Calculated properties

[r2SCAN meta-GGA] C in Fd-3m, No. 227, B substituting for C at an undissociated 60° dislocation, Burgers vector 1/2⟨110⟩, line along ⟨110⟩, glide plane (111), core structure: glide set, with a 5/7 ring and its core atoms paired along the line, one defect per 10.1 Å of line (remark: this method missed its lab check in Si): dislocation binding energy of the defect with charge -1, positive if attractive = 1.38 eV
[HSE06 on r2SCAN geometries] InP in F-43m, No. 216, In-site Si at a perfect 60° dislocation with In core, Burgers vector 1/2⟨110⟩, line along ⟨110⟩, glide plane (111), core structure: glide set, with a 5/7 ring and a single period, one defect per 16.7 Å of line (remark: the same calculation in r2SCAN missed its lab check in Si; includes the potential of a charged line, which depends on the cell): dislocation binding energy of the defect with charge +1, positive if attractive = 0.65 eV
[r2SCAN meta-GGA] GaAs in F-43m, No. 216, As-site O at a perfect (undissociated) screw dislocation, Burgers vector 1/2⟨110⟩, line along ⟨110⟩, core structure: glide set, reconstructed with a double period, one defect per 16.0 Å of line (remark: this method missed its lab check in Si): binding energy to the dislocation (positive = attractive) at a Fermi level 0.14 eV above the VBM = 1.47 eV, binding energy to the dislocation (positive = attractive) at a Fermi level 0.79 eV above the VBM = 2.42 eV
[r2SCAN meta-GGA] SiC in F-43m, No. 216, Cr_Si at the C-core Lomer edge dislocation, Burgers vector 1/2⟨110⟩, line along ⟨110⟩, glide plane (001), core structure: 5/7 ring, one defect per 12.3 Å of line (remark: this method missed its lab check in Si; the crystal between the cell's cores is strongly sheared): dislocation binding energy of the defect with charge 0, positive if attractive = 0.69 eV
[HSE06 on r2SCAN geometries] GaSb in F-43m, No. 216, interstitial Be at the core of the 30° Shockley partial dislocation with Sb core atoms, Burgers vector 1/6⟨112⟩, line along ⟨110⟩, glide plane (111), core structure: glide set, with its core atoms paired along the line, one defect per 17.3 Å of line (remark: the same calculation in r2SCAN missed its lab check in Si; an electronic state is unsure): dislocation binding energy of the defect with charge 0, positive if attractive = 0.72 eV
[HSE06 on r2SCAN geometries] Si in Fd-3m, interstitial F at the perfect screw dislocation, Burgers vector 1/2⟨110⟩, line along ⟨110⟩, core structure: glide set, reconstructed with a double period, one defect per 15.4 Å of line (remark: the same calculation in r2SCAN missed its lab check): dislocation binding energy of the defect with charge +1, positive if attractive = 1.26 eV, dislocation binding energy of the defect with charge -1, positive if attractive = 1.29 eV
[DFT (PBEsol)] Nb in Im-3m, No. 229, Nb vacancy at the 1/2⟨111⟩ screw dislocation line, slip vector 1/2⟨111⟩, line sense along ⟨111⟩, one defect per 8.5 Å of dislocation length (remark: the same calculation in r2SCAN missed its lab check in other metals): dislocation binding energy Eb (Eb > 0 means attraction) = 0.56 eV
[HSE06 on r2SCAN geometries] GaN in P6_3mc, No. 186, Ni interstitial at an a-type TED, Burgers vector 1/3⟨11-20⟩, line along [0001], glide plane (1-100), core structure: 5/7 ring, one defect per 10.4 Å of line (remark: the same calculation in r2SCAN missed its lab check in Si): binding energy to the dislocation (positive = attractive) at a Fermi level 1.6 eV above the VBM = 3.82 eV, binding energy to the dislocation (positive = attractive) at a Fermi level 2.8 eV above the VBM = 4.89 eV
[r2SCAN on PBEsol geometries] Ta in Im-3m, No. 229, F_i at the pure edge dislocation, b = (1/2)⟨111⟩,, slip vector 1/2⟨111⟩ on (110), line sense along ⟨112⟩, one defect per 8.0 Å of dislocation length (remark: this method missed its lab check): dislocation binding energy Eb (Eb > 0 means attraction) = 0.76 eV
[r2SCAN meta-GGA] BAs in F-43m, No. 216, O_As at the B core of the 30° Shockley partial dislocation, Burgers vector 1/6⟨112⟩, line along ⟨110⟩, glide plane (111), core structure: glide set, with its core atoms paired along the line, one defect per 13.5 Å of line (remark: this method missed its lab check in Si): binding energy to the dislocation (positive = attractive) at a Fermi level 0.11 eV above the VBM = 1.71 eV, binding energy to the dislocation (positive = attractive) at a Fermi level 0.7 eV above the VBM = 1.50 eV
[dielectric-dependent r2SCAN hybrid on r2SCAN geometries] GaP in F-43m, No. 216, interstitial Zn at the core of the 30° Shockley partial dislocation with P core atoms, Burgers vector 1/6⟨112⟩, line along ⟨110⟩, glide plane (111), core structure: glide set, with its core atoms paired along the line, one defect per 15.4 Å of line (remark: the same calculation in r2SCAN missed its lab check in Si): Eb to the dislocation (Eb > 0 attractive), EF at midgap, q_core = 0, q_bulk = +2 = 2.75 eV
[DFT (PBEsol)] Ag in Fm-3m, No. 225, substitutional Al (Ag site) at the 1/2⟨110⟩ dislocation of edge character, slip vector 1/2⟨110⟩ on (111), line sense along ⟨112⟩, one defect per 9.9 Å of dislocation length (remark: the same calculation in r2SCAN missed its lab check): dislocation binding energy Eb (Eb > 0 means attraction) = 0.11 eV
[RPBE on PBEsol geometries] W in Im-3m, No. 229, Mg substituting for W at a ⟨100⟩ edge dislocation, Burgers vector b = ⟨100⟩, ξ = ⟨011⟩, glide on (011), linear defect density of 1 per 8.9 Å (remark: the same calculation in r2SCAN missed its lab check): dislocation binding energy Eb (Eb > 0 means attraction) = 1.10 eV
[r2SCAN meta-GGA] BP in F-43m, No. 216, interstitial Cu at the core of the 30° Shockley partial dislocation with B core atoms, Burgers vector 1/6⟨112⟩, line along ⟨110⟩, glide plane (111), core structure: glide set, with its core atoms paired along the line, one defect per 12.8 Å of line (remark: this method missed its lab check in Si; includes the potential of a charged line, which depends on the cell): dislocation binding energy of the defect with charge +1, positive if attractive = 1.90 eV
[DFT (PBEsol)] Pd in Fm-3m, interstitial S at the 1/2⟨110⟩ edge dislocation, Burgers vector 1/2⟨110⟩, line along ⟨112⟩, glide plane (111), one defect per 9.5 Å of line (remark: the same calculation in r2SCAN missed its lab check in other metals): dislocation binding energy Eb (Eb > 0 means attraction) = 1.49 eV
[r2SCAN on PBEsol geometries] Au in Fm-3m, No. 225, Ge_Au at the 60° 1/2⟨110⟩ dislocation, slip vector 1/2⟨110⟩ on (111), line sense along ⟨110⟩, one defect per 8.7 Å of dislocation length (remark: this method missed its lab check in other metals): dislocation binding energy Eb (Eb > 0 means attraction) = 0.13 eV
[r2SCAN meta-GGA] AlN in P6_3mc, No. 186, substitutional C on the Al site at a pure-edge threading dislocation (b = a), Burgers vector 1/3⟨11-20⟩, line along [0001], glide plane (1-100), core structure: 4 ring, one defect per 10.0 Å of line (remark: this method missed its lab check in Si; the clean core has a lower form, which was corrected for; the core shifts or is rebuilt, so it depends on the defects' spacing): binding energy to the dislocation (positive = attractive) at a Fermi level 0.56 eV above the VBM = 5.33 eV, binding energy to the dislocation (positive = attractive) at a Fermi level 3.09 eV above the VBM = 5.51 eV
[HSE06 on r2SCAN geometries] Ge in Fd-3m, interstitial Cu at the 90° Shockley partial, Burgers vector 1/6⟨112⟩, line along ⟨110⟩, glide plane (111), core structure: glide set, with the single-period reconstruction, one defect per 16.1 Å of line (remark: the same calculation in r2SCAN missed its lab check in Si; the clean core has a lower form, which was corrected for; an electronic state is unsure): Eb to the dislocation (Eb > 0 attractive), EF at midgap, q_core = -1, q_bulk = +1 = 0.66 eV, dislocation binding energy of the defect with charge +1, positive if attractive = 0.49 eV
[HSE06 on r2SCAN geometries] AlSb in F-43m, No. 216, Cd_Al at the Al core of the 30° Shockley partial dislocation, Burgers vector 1/6⟨112⟩, line along ⟨110⟩, glide plane (111), core structure: glide set, with its core atoms paired along the line, one defect per 17.5 Å of line (remark: the same calculation in r2SCAN missed its lab check in Si; includes the potential of a charged line, which depends on the cell): dislocation binding energy of the defect with charge -1, positive if attractive = 0.12 eV
[HSE06 on r2SCAN geometries] CdTe in F-43m, In on Cd's site at the Cd core of the 30° Shockley partial, Burgers vector 1/6⟨112⟩, line along ⟨110⟩, glide plane (111), core structure: glide set, unreconstructed, one defect per 18.5 Å of line (remark: the same calculation in r2SCAN missed its lab check in Si; only the best place tried, as it's hardly bound or is repelled; includes the potential of a charged line, which depends on the cell): dislocation binding energy of the defect with charge +1, positive if attractive = -0.18 eV
[r2SCAN meta-GGA] AlAs in F-43m, O on As's site at the Al core of the 30° Shockley partial, Burgers vector 1/6⟨112⟩, line along ⟨110⟩, glide plane (111), core structure: glide set, with its core atoms paired along the line, one defect per 16.1 Å of line (remark: this method missed its lab check in Si): dislocation binding energy of the defect with charge 0, positive if attractive = 0.98 eV
[HSE06 on r2SCAN geometries] ZnO in P6_3mc, No. 186, Sn_Zn at an (a+c)-type threading mixed dislocation, Burgers vector b = 1/3⟨11-23⟩, ξ ∥ [0001], glide plane (1-100), most stable core structure found, defect spacing of 10.4 Å along the dislocation line (remark: the same calculation in r2SCAN missed its lab check in Si; may not be converged with the cell's size): dislocation binding energy of the defect with charge +2, positive if attractive = 1.26 eV